First-principles data

anion-doped polar o-HfO2 with 3.12% of the anion sites occupied by N and 1.56% of the O sites vacant as charge compensation, clamped to the polar phase's (111) plane at +2% biaxial strain, in its own lowest orientation, Hf32O61N2 cell
functional: r2SCAN+rVV10
volume per cation site: 34.02 Å³
mean in-plane stress (positive if tensile): 7.2 GPa

sulfur interstitial in the subsurface region of Ru(10-11), 1.5 S atoms/nm², most stable site 2.15 to 4.3 Å deep
functional: rev-vdW-DF2
remark: a host atom moved far off its site
vibrational frequency of S in the fixed host (lowest of three modes): 269 cm⁻¹
vibrational frequency of S in the fixed host (middle of three modes): 293 cm⁻¹
vibrational frequency of S in the fixed host (highest of three modes): 451 cm⁻¹

4H-SiC, cobalt interstitial (Co_i), 4H polytype, charge -1
functional: r²SCAN
remark: such values missed their lab check; the frozen core may make Si's shifts 10 to 20% too large
initial-state Si 2p binding-energy shift from the perfect crystal (mean over 6 atoms 2.2 Å from the defect's centre): -0.39 eV
initial-state Si 2p binding-energy shift from the perfect crystal (mean over 4 atoms 3.8 Å from the defect's centre): -0.48 eV

theta-Al2O3, vacancy–hafnium defect pair (VAl–HfAl), charge -1, spin 1/2, on the Al site with 4 O at a mean 1.77 Å and the Al site with 6 O at a mean 1.93 Å, about Cs symmetry, nucleus: O with 2 Al at 1.89 to 1.90 Å, with the most spin
functional: HSE06
principal ¹⁷O hyperfine value (smallest in size): 85.0 MHz
principal ¹⁷O hyperfine value (middle in size): 86.1 MHz
principal ¹⁷O hyperfine value (largest in size): -315 MHz
core-polarization part of the isotropic ¹⁷O hyperfine coupling: 112 MHz

MgZnSe2 (space group P-4m2), Cu on Mg's site, an ordered alloy
functional: DD-RSH-CAM
remark: less sure for a partly filled d or f shell; a charge may not be stable; this method missed its lab check
transition level above valence band (+2/0): 0.20 eV
transition level below conduction band (+2/0): 3.56 eV

OH-terminated α-cristobalite SiO2(101) bearing 4.9 single Si–OH groups per square nanometer, Mo atom (in a molecule with no bond to the surface; bonded to 4 N) of intact adsorbed Mo(NtBu)2(NMe2)2, coverage 0.61 per nm²
functional: HSE06 ΔSCF on r2SCAN+rVV10 geometries
remark: not checked against measurements; less sure for a transition metal in a compound
core-level Mo 3d5/2 binding-energy shift (relative to Mo bonded to 4 N in gaseous Mo(NtBu)2(NMe2)2): 0.87 eV

second transition state for In–P bond cleavage in In(OH)2(H2O)-PH2 (InP cluster model) by HF in aqueous solution, 2 further explicit waters, etchant at 1 mol/L, a path on which the metal first binds the new group; at this point: In-F forms and In-O breaks
functional: ωB97M-V/SMD//B3LYP-D4
In-P Wiberg bond order (bond to the leaving group): 0.41
intrinsic atomic orbital charge on the central In: 1.47 e
intrinsic atomic orbital charge on the leaving P: 0.19 e
In-F Wiberg bond order (forming bond): 0.15

a-In-Ga-O (cation ratio In:Ga = 3:1), O atom (bonded to 3 In and 1 Ga; 3.99 Å from the defect) at an O vacancy (charge +2; the missing O was bonded to 3 In and 1 Ga; nearest metals In at 2.0 Å, In at 2.0 Å, Ga at 2.2 Å, In at 2.6 Å and Ga at 3.7 Å)
functional: r²SCAN
remark: such values missed their lab check; a learned potential made the glass
quadrupole coupling C_Q of ¹⁷O: -2.46 MHz
field-gradient asymmetry η: 0.44

(Ge, Ce) co-doped monoclinic ZrO2 (P21/c) with 3.12% Ge and 3.12% Ce on the cation sites, stress-free, one quasi-random Zr30GeCeO64 cell
functional: LDA
mean static permittivity (at fixed strain): 19.9
lowest principal static permittivity (at fixed strain): 16.5
middle principal static permittivity (at fixed strain): 20.4
highest principal static permittivity (at fixed strain): 22.6

cubic BAs, hydrogen–vacancy defect pair (H_i–V_B), charge -2, nearly C3v symmetry, local vibrational mode: the only one, mainly a stretch of As-H
functional: r²SCAN
remark: the structure may be metastable in r2SCAN; may depend on the cell's size and k-points
share of the mode's kinetic energy (on the defect's H): 0.99
angle of the motion from a ⟨111⟩ direction (for the defect's H): 0 degrees

reaction Al(CH3CH(CH2)CH3)(dmap)* → Al(CH3CH(CH2)CH3)* + dmap* on Al-terminated Ni2Al3(10-11), dmap: 1-dimethylamino-2-propoxide
functional: harmonic transition-state theory on r2SCAN+rVV10//rev-vdW-DF2
remark: the same calculation in rev-vdW-DF2 missed its lab check on barriers; DFT didn't follow the whole path
log10 of the forward rate constant in s⁻¹ (200 °C): 3.6
log10 of the forward rate constant in s⁻¹ (300 °C): 5.2
log10 of the forward rate constant in s⁻¹ (400 °C): 6.3
log10 of the backward rate constant in s⁻¹ (300 °C, per site at unit coverages): 3.3

ZnF2(110), reaction Zn(CF3COO)* + F* → Zn vacancy + ZnF(CF3COO)(g) at a top Zn atom (originally bonded to 5 F), 1.65 nm² cell
functional: ωB97M-V//r2SCAN+rVV10
remark: not checked against measurements
desorption energy of the etch product: 4.38 eV

the reaction SiH2Cl2* → SiHCl2* + H* on Ni/Si-terminated NiSi(111) precovered with 1.9 (Cp) per nm², 1.54 nm² cell
functional: rev-vdW-DF2
remark: not checked against measurements; an adsorbed state may be short-lived
reaction energy (each species adsorbed separately): -1.36 eV

initially bare amorphous HfO2, then modified (added HCl: 2.5 per nm²), recoil ejection of Hf from the surface, kick along the outward normal to the Hf atom, which has 5 Hf-O and 2 Hf-Cl bonds to the surface and lies 1.56 Å below the highest atom, 1.19 nm² cell at 0 K
functional: r2SCAN molecular dynamics
remark: not checked against measurements; a learned potential made the glass
outward kinetic energy left to the HfClO(OH) once it has escaped (estimated after a recoil of 19.93 eV): 2.47 eV
outward kinetic energy left to the HfClO(OH) once it has escaped (estimated after a recoil of 33.21 eV): 15.32 eV

Ga1 N1, lithium–arsenic defect pair (LiGa–AsN), charge -1, spin 1/2, about C3v symmetry, nucleus: As with 3 Ga at 2.30 Å and 1 Li at 2.39 Å, part of the defect and with the most spin
functional: HSE06
quadrupole coupling eQVzz/h of ⁷⁵As: 191 MHz
field-gradient asymmetry η: 0.00
net spin on the atom (in its Voronoi cell): 0.472 electrons
net s spin on the atom (in its PAW sphere): 0.033 electrons
net p spin on the atom (in its PAW sphere): 0.273 electrons
net d spin on the atom (in its PAW sphere): -0.001 electrons

solid BNH3F3, molecular crystal, space group Pbca, 8 formula units per primitive cell
functional: r2SCAN-D4//rev-vdW-DF2
remark: the same calculation in rev-vdW-DF2 missed its lab check on differences between like compounds; the molecule's bonding changes as it leaves the crystal
static sublimation energy (no vibrations): 124.7 kJ/mol
sublimation enthalpy at 298 K: 118.7 kJ/mol
D4 dispersion part of the static sublimation energy: 16.7 kJ/mol